Calculated properties

| Formula | System | Functional | Wiberg bond order from Al to the ligand's sulfuryl O | Al–Ow Wiberg bond index (min) | Largest Al–water Wiberg bond order |
|---|---|---|---|---|---|
| aqueous species Al(CH₃O₃S)(H₂O)₅²⁺ | octahedral, singlet, ligand bound by 1 sulfuryl O; ligand, in any protonation state: methanesulfonate | ωB97M-V/SMD//B3LYP-D4 with no outer waters | 0.45 | 0.36 | 0.38 |